First-principles data

Mn2Fe3Si3 (Cmcm) | r2SCAN | total magnetic moment per atom: 1.5 Bohr magnetons per atom
CsTaO$_{3}$ (100) (Fd$\bar{3}$m) | r2SCAN+rVV10 | IE (semilocal DFT): 6.15 eV | electron affinity χ from a semilocal functional: 2.53 eV
Ti$_{7}$N$_{8}$ (Cmmm) | r2SCAN | weighted surface energy of the Wulff shape: 1.23 J m⁻² | surface area fraction of the dominant form on the equilibrium crystal shape: 72 % | ECS flatness: 1 | particle elongation (Gibbs–Wulff construction): 1.26 | sphericity of the equilibrium crystal shape: 0.80 | E$_{form}$ (5 nm NP): -1.713 eV/atom
Zr4O2N3 (R-3m) | r2SCAN | volume: 12 Å³ per atom